First-principles data

crystal; symmetry; system; method; remark; result
Al2CuPt; Fm-3m, No. 225; neutral antisite Pt on the Al sublattice, 32-atom supercell, referenced to the pure elements; HSE06; doubtful: it includes the strain energy of another functional's geometry; E_form 0.06 eV
Ag2Ti3; I4/mmm, No. 139; neutral antisite Ti on the Ag sublattice, 25-site supercell; LDA; -; average DOS within approximately ±0.4 eV of the Fermi level 1.210 states/eV per atom
(11-20) Br6HgRbSc surface; P312, No. 149; 3.5-Å-thick slab; HSE06; -; E_surf 0.08 J m-2
AuGa2Pt2; P4/mbm, No. 127; -; MS-B86bl; doubtful: it includes the strain energy of another functional's geometry; formation enthalpy -0.51 eV atom⁻¹
(100) AlN2Sc surface; P4/nmm, No. 129; 12.3-Å-thick slab; r2SCAN; -; ionization energy 4.00 eV
C4TaV5; C2/m, No. 12; -; PBEsol; -; Debye temperature from elastic constants 630.9 K
Ag4Al; I4/m; (110) surface, 13.5 Å film; HSE06; -; vacuum work function 3.98 eV
Hf6N8NbZr; C2, No. 5; -; r2SCAN; -; formation enthalpy -1.91 eV atom⁻¹